Calculated properties

crystal & case & theory & remark & E_elec(S = 1/2) − E_elec(S = 3/2) [eV] \\
\hline
gaseous PtCl2⁺ & quartet, cation of: platinum dichloride & ωB97M-V//ωB97X-D3(BJ) & - & 0.15 \\
gaseous OsCl3 & name: osmium trichloride & ωB97M-V//ωB97X-D3(BJ) & - & 0.55 \\
gaseous W(NO) & name: nitrosyltungsten & r2SCAN-D4//ωB97X-D3(BJ) & the doublet is spin-contaminated, so the true gap may differ much; a ground state's spin is unsure & 0.23 \\
gaseous WClBr3⁻ & quartet, anion of: tribromochlorotungsten & B2GP-PLYP-D3(BJ)//ωB97X-D3(BJ) & the doublet is spin-contaminated, so the true gap may differ much & 0.36 \\
gaseous TiBr & name: titanium monobromide & ωB97M-V//ωB97X-D3(BJ) & the doublet is spin-contaminated, so the true gap may differ much & 0.32 \\
gaseous TaHF & name: fluorohydridotantalum & r2SCAN-D4//ωB97X-D3(BJ) & the doublet is spin-contaminated, so the true gap may differ much; a ground state's spin is unsure & 0.10 \\
gaseous Mn(CO)3 & name: tricarbonylmanganese & PBE0-D3(BJ)//ωB97X-D3(BJ) & the doublet is spin-contaminated, so the true gap may differ much & 0.49 \\
gaseous Re(OH)3⁺ & quartet, cation of: trihydroxorhenium & ωB97M-V//ωB97X-D3(BJ) & a ground state's spin is unsure & 0.11 \\
gaseous TiI & name: titanium monoiodide & B2GP-PLYP-D3(BJ)//ωB97X-D3(BJ) & the doublet is spin-contaminated, so the true gap may differ much & 0.40 \\